Calculated properties

crystal	space group	case	functional	remark	substitutional energy [eV]
CaCu4In	F-43m	Ti substituting for Ca, 1 in 4	DFT (LDA)	doubtful: it includes the strain energy of another functional's geometry	0.35
triclinic Ta₃Ti₂VC₆	#2	substitutional W impurity at the Ta site (site 2 of 2), 1 out of 6	PET-OMAD-S (machine-learned potential)	-	1.43